low-density a-InGaZnO4 model with ρ = 5.53 g·cm⁻³, O atom (bonded to 1 In, 1 Ga and 1 Zn; 2.74 Å from the defect) at an O vacancy holding one H (charge -1; as H on metal; the missing O was bonded to 2 In and 1 Ga; nearest metals Ga at 2.0 Å, In at 2.6 Å, In at 2.9 Å, Ga at 2.9 Å and Zn at 3.3 Å) | DFT (r2SCAN) (remark: such values missed their lab check; a learned potential made the glass; metals trap two of the electrons, and in HSE06 such forms are almost never as stable as charge +1) | electric quadrupole coupling constant C_Q of the O-17 nucleus -3.41 MHz | quadrupole asymmetry parameter η 0.83